First-principles data

amorphous In-Ga-Zn-O (In:Ga:Zn = 1:3:2), Zn atom (bonded to 5 O; 3.31 Å from the defect) at an O vacancy (charge +2; the missing O was bonded to 1 In and 3 Ga; nearest metals Ga at 2.2 Å, In at 2.3 Å, Ga at 2.5 Å, Ga at 2.6 Å and Ga at 3.0 Å) / r²SCAN (remark: not checked against measurements; a learned potential made the glass; without the cell's charged background, about 0.2 eV higher per unit of positive charge; with the core hole its sign may differ) / initial-state zinc 1s core-electron binding energy minus its mean value in the film without defects: -0.06 eV / defect-induced initial-state shift in the Zn 1s binding energy of the same atom: -0.21 eV
molybdenum (Mo) [#229], one-dimensional strain normal to (110), laterally clamped / r²SCAN (remark: not checked against measurements; in r2SCAN an instability sets in before the peak) / theoretical strength in uniaxial strain, taken at the first true-stress peak: 46.2 GPa / engineering tensile strain at peak stress: 27 % / ideal-strength-to-longitudinal-modulus ratio (σ_ideal/M): 0.108
α-quartz SiO2 [P3221], interstitial F next to interstitial H, charge -1, spin 1/2, about C1 symmetry, nucleus: O with 2 Si at 1.60 to 1.70 Å, 2.29 Å from the atom with the most spin / DD-PBE0 on HSE06 geometries (remark: this charge is never the stable one) / isotropic part of the ¹⁷O hyperfine tensor: -32.7 MHz / axial component of the ¹⁷O hyperfine tensor, (A∥ − A_iso)/2: -8.10 MHz / ¹⁷O nuclear quadrupole coupling e²Qq/h: -5.08 MHz / atomic spin population (Voronoi partitioning): 0.043 electrons
free-standing ZrO2 slab (parent phase: tetragonal P42/nmc, orientation: (112), cation layers: 8), H2O adsorbed on both surfaces at 2 per 37 Å² each, indexed to lattice parameters 3.6, 3.6 and 5.2 Å / one-shot HSE06 on r2SCAN+rVV10 orbitals and geometries (remark: the same calculation in r2SCAN+rVV10 missed its lab check; it may have no barrier to the lower form; only metastable) / specific surface energy (mean of both faces, relative to the crystal and free H2O at 0 K): 0.09 J m-2 / reaction energy per H2O taken up by the bare film (negative if exothermic): -1.744 eV
Si(100)-(2×1), with one H on each dimer atom, band of the C-H stretch of CH2 bonded to C and N (the lower in wavenumber of 2 such; one mode per cell) at the reacting site after the step Si-H* + Hf(NEtMe)4 → Si-NEtMe* + HfH(NEtMe)3, 1.2 nm² cell / rev-vdW-DF2 (remark: the product may have lower forms) / mean length of the bonds involved in the stretch: 1.114 Å
gas-phase dissociative electron attachment e⁻ + nPrCHO → CH3CH2CHCHO + H⁻, parent molecule: butanal / B2GP-PLYP-D3(BJ)//ωB97X-D3(BJ) (remark: not checked against measurements) / thermochemical reaction threshold ΔE(0 K): 3.25 eV
(O2)_i in amorphous In–Ga–Zn–O (In:Ga:Zn = 1:1:4), relative to gas-phase O2 with the Fermi level at the bottom of the conduction band, in the configuration beside a void that for defect charge 0 is triplet O2, one oxygen atom bonded to zinc at 2.44 Å and the other to no metal / DD-PBE0 (remark: a learned potential made the glass; not checked against measurements, and a related check on crystals missed; without dispersion; one site in one model) / E_form, charge state 0: 1.09 eV / E_form, charge state -1: -0.37 eV / E_form, charge state -2: -1.11 eV
gaseous SiF3Cl, name: chlorotrifluorosilane / PBE0-D3(BJ)//ωB97X-D3(BJ) / vertical ionization energy: 13.17 eV / IE_ad: 12.53 eV
a-GaZnO (Ga:Zn = 2:1), Ga atom (bonded to 4 O at 1.83 to 1.87 Å), melt-quench model no. 2, without defects / r²SCAN (remark: such values missed their lab check; a learned potential made the glass) / gallium-71 quadrupolar coupling C_Q: 16.1 MHz / electric field gradient asymmetry parameter: 0.72
reaction H2* → 2 H* on Si-terminated tetragonal MoSi2(112) precovered with 16.9 F per nm², cell cross-section 1.24 nm^2 / r2SCAN+rVV10//rev-vdW-DF2 (remark: the same calculation in rev-vdW-DF2 missed its lab check on clean surfaces' barriers; the barrier may be too high, as the path starts above the reactants' lowest state; the surface itself rearranges; the layer rearranges into a higher form than its reference, and a lower one may exist; may include a further rebuilding of the surface; the saddle is mainly another motion than the bond's breaking; it binds differently on the clean surface) / ΔE_TS relative to the clean surface (gas-phase reference for both): 0.57 eV
titanium disilicide (TiSi2) [#63], F at a vacancy trap on the Si sublattice, minimum-energy Si position, F coordination: 3 Ti + 3 Si / PBEsol on rescaled r2SCAN geometries (remark: not checked against measurements) / vacancy trapping energy of interstitial fluorine neglecting zero-point energy (positive when trapping is favorable): 2.50 eV / E_b(F–vacancy) for interstitial F (positive = bound, incl. r²SCAN ZPE): 2.51 eV
gaseous HfF2⁻, doublet, anion of: hafnium difluoride / ωB97X-D3(BJ) / harmonic frequency 1 of 3 (lowest to highest): 15 cm^-1 / harmonic frequency 2 of 3 (lowest to highest): 524 cm^-1 / harmonic frequency 3 of 3 (lowest to highest): 551 cm^-1
O vacancy with added N near the amorphous HfO2/amorphous In2O3 interface, in the amorphous HfO2, 1.0 Å away from interface 1 / HSE06 (remark: one site in one model; includes a wider rearrangement of the stack; this method missed its lab check) / thermodynamic transition level ε(+4/+2) relative to the valence band maximum of amorphous In2O3: 1.70 eV / thermodynamic transition level ε(+2/-1) relative to the valence band maximum of amorphous In2O3: 1.88 eV
amorphous MgSiO3, reaction Si-O + HF → Si-F + H-O of one molecule with one Si-O bond, at one 1.59 Å bond picked for a low transition state, with the attacked Si bonded to 4 O, and the leaving O to 1 Si and 2 Mg at angles of 90° and 135° to the bond / PBE0-D3(BJ) on r2SCAN+rVV10 geometries (remark: the same calculation in r2SCAN+rVV10 missed its lab check on reaction energies; a learned potential made the glass; other bonds change too; the search is unsure in glasses with a metal; the attacked bond doesn't fully break; counted from a lower form of the glass) / overall reaction energy from the free gas molecule and guest-free glass to the product (negative if downhill): -0.32 eV
HOCH + O channel of gas-phase HCOOH dissociation, parent molecule: formic acid / r2SCAN-D4//ωB97X-D3(BJ) (remark: not checked against measurements) / energy required to break the bond at T = 0 K: 7.77 eV
polar orthorhombic (Pca21) HfO2, (101) film at -3% biaxial strain, lowest unconstrained path found for polarization reversal in 32 formula units / r2SCAN+rVV10 (remark: the saddle is unconfirmed) / volume per cation at the transition state: 33.25 Å3 / theoretical VBM–CBM gap (at the transition state): 5.13 eV
gas-phase reaction Ca(OEt)2 → CaH(OEt) + MeCHO / ωB97M(2)//PBE0-D3(BJ) (remark: not checked against measurements; the saddle lies below the separated products) / ΔH‡_298K for a single step: 146.5 kJ mol⁻¹
the gas-phase dissociative electron attachment e⁻ + MoOCl(NMe2) → MoCl(NMe2)⁻ + O / r2SCAN-D4//ωB97X-D3(BJ) (remark: not checked against measurements; a ground state's spin is unsure) / thermochemical reaction threshold ΔE(0 K): 5.62 eV
SiHN(C(CH3)(NCH(CH3)2))(CH(CH3)2)* → iPr-amd* + SiH* on Cu(111), iPr-amd: N,N'-diisopropylacetamidinate / harmonic transition-state theory on RPBE//rev-vdW-DF2 / log10(k_1/s⁻¹), forward step, T = 200 °C: 2.3 / log10(k_1/s⁻¹), forward step, T = 300 °C: 4.1 / log10(k_1/s⁻¹), forward step, T = 400 °C: 5.4 / log10 of the reverse rate coefficient in s⁻¹ per surface site at 300 °C, for unit coverages of the reacting species: 8.4
amorphous Al2O3 with 7.2×10¹⁴ OH/cm², MoCl5 adsorbed on a full inhibitor layer of phenol (bound by phenol + OH* → C6H5O* + H2O; 3.6 per nm²), less one molecule per cell,, simulation cell cross-section 1.11 nm² / r2SCAN+rVV10 (remark: one patch of a glass that a learned potential made; the slab has a lower form) / nearest-neighbour distance from the molecule's Cl to surface H: 2.31 Å / nearest-neighbour distance from the molecule's Cl to surface Al: 2.39 Å / elevation of the precursor's Mo above the highest non-hydrogen atom of the undisturbed layer: -1.2 Å / net charge of the adsorbed molecule by Bader charge analysis: -0.74 e
slab model of the monoclinic Hf0.5Zr0.5O2 (100) surface (P21/c, free-standing, 6 cation layers), alternating Hf and Zr planes, +3% biaxial strain, clean surfaces / r2SCAN+rVV10 (remark: the same calculation in HSE06 missed its lab check; the k-mesh can miss a band edge) / ionisation energy from the bulk band edge (mean of both faces): 7.82 eV
HSCH + H channel of gas-phase CH2SH dissociation, parent molecule: sulfanylmethyl radical / ωB97M-V//ωB97X-D3(BJ) (remark: not checked against measurements) / energy required to break the bond at T = 0 K: 3.71 eV
wurtzite-type GaN with beryllium substituted on 25% and hafnium on 25% of the cation sites, zero stress, one Ga24Be12Hf12N48 special quasirandom structure (SQS) / r2SCAN+rVV10 (remark: not checked against measurements) / k_t²: 7.0 %
amorphous Si3N4 with 4.3 NH2 and 4.3 NH per nm², reaction Mo(PhEt)2 → Mo(PhEt)* + PhEt (Mo(PhEt)2 = bis(ethylbenzene)molybdenum) at a full inhibitor layer of butanal (bound by butanal → C4H8O*; 0.9 per nm²), 1.16 nm² cell, gas at 10 Pa / transition-state theory on r2SCAN+rVV10 (remark: not checked against measurements; from a constrained structure, not a true saddle; its edge-sharing tetrahedra may be unusually reactive; one patch of a glass that a learned potential made; the slab has a lower form; with estimated vibrations) / log10 of the fraction of impinging molecules that react at 250 °C: -14.4
2×1-reconstructed Si(001), otherwise H-terminated, reaction SiHCl3(g) → SiHCl2* + Cl* (dissociative adsorption) at the two atoms of one dimer (bare Ge and bare Ge), periodic surface cell, 2.36 nm² / r2SCAN+rVV10 (remark: this method missed its lab check on barriers) / activation barrier from the adsorbed state: 0.36 eV / ΔE‡ measured from the infinitely separated reactants: -0.04 eV / reverse barrier: 1.67 eV / max(E_j − E_i) over all states i and later states j of the reaction path: 0.36 eV
aqueous GeF3-SnH3 + HF2⁻ reaction (Ge–Sn cleavage, GeSn cluster model), associative attack at 1 molar etchant, with 3 more water molecules included explicitly / ωB97M-V/C-PCM//B3LYP-D4 (remark: this method missed its lab check; the change with temperature is unreliable; B3LYP-D4 and ωB97M-V disagree, so the saddle may be misplaced) / log10 of the reaction rate per bond in 1/s from the Eyring equation at 80 °C with 1 M etchant: -3.7
gas-phase reaction SiCl3I → SiCl2I + Cl / ωB97M-V//PBE0-D3(BJ) / bond-breaking enthalpy at 298 K: 448.1 kJ mol⁻¹ / G(products) − G(reactants) at 298 K and 1 bar: 403 kJ mol⁻¹ / G(products) − G(reactants) at 500 K and 1 bar: 372 kJ mol⁻¹ / G(products) − G(reactants) at 700 K and 1 bar: 341 kJ mol⁻¹
c-diindium trioxide, nearest-neighbor V_In–W_In pair, q = 0, In sites with In–O = 2.18 Å (×6) and In–O = 2.13–2.23 Å (×6), respectively / r²SCAN (remark: such values missed their lab check) / initial-state O 1s core-level binding energy shift relative to the pristine crystal for an atom 1.4 Å from the defect center: 1.05 eV / initial-state O 1s core-level binding energy shift relative to the pristine crystal for an atom 1.5 Å from the defect center: 0.59 eV / initial-state O 1s core-level binding energy shift relative to the pristine crystal for an atom 2.7 Å from the defect center: 0.48 eV / oxygen 1s initial-state core-level shift (CLS) in binding energy with respect to the pristine crystal, for the one atom with the lower value among 2 inequivalent types 2.8 Å from the center of the defect: -0.80 eV / initial-state O 1s core-level shift (CLS, binding-energy scale) from pristine bulk for one atom in the shell 2.8 Å from the defect center, higher in value of the shell's 2 site classes: 0.93 eV / initial-state O 1s core-level binding energy shift relative to the pristine crystal for an atom 3.0 Å from the defect center: 0.69 eV
gas-phase EI fragmentation pathway RhOF2 + e⁻ → RhOF + F⁺ + 2e⁻ / r2SCAN-D4//ωB97X-D3(BJ) (remark: not checked against measurements) / thermochemical reaction threshold ΔE(0 K): 21.40 eV
fluorinated β-Ga2O3(010), with 11.6 F per nm², reaction GaI2* + F* → Ga vacancy + GaFI2(g) at a top Ga atom (originally bonded to 3 F and 2 O), 1.37 nm² cell / r2SCAN+rVV10 (remark: not checked against measurements; a state may be metastable; the surface is metastable, as it has a lower form) / energy cost of releasing the etch product from the surface into the gas phase: 4.05 eV
gaseous WOI3 / ωB97M-V//PBE0-D3(BJ) / ground-state 2S+1: 2
C [Fd-3m], Na on C's site, charge +1, 2 unpaired electrons, no free-carrier scattering, 1e20 defects/cm³ / r2SCAN + T-matrix and Boltzmann transport (remark: this method missed its lab check on dopants that give free carriers; leaves out scattering by the defect's spin or reorientation; rough, as its spin state depends on the k-points) / average phonon-defect relaxation rate 1/τ at 4 THz, mass mismatch only: 0.038 ns⁻¹ / average phonon-defect relaxation rate 1/τ at 6 THz, mass mismatch only: 0.21 ns⁻¹ / average phonon-defect relaxation rate 1/τ at 8 THz, mass mismatch only: 0.80 ns⁻¹ / average phonon-defect relaxation rate 1/τ at 12 THz, mass mismatch only: 7.4 ns⁻¹ / average phonon-defect relaxation rate 1/τ at 16 THz, mass mismatch only: 49 ns⁻¹ / average phonon-defect relaxation rate 1/τ at 24 THz, mass mismatch only: 44 ns⁻¹